Calculated properties

PBE run on Fe2Co3Pt (Cmmm), -3% uniaxial strain along [001] finished: DOS near E_F (about ±0.2 eV) = 0.819 states/eV per atom, electron spin polarization in an energy window around E_F = -61.70 %, largest on-site spin moment = 2.746 μB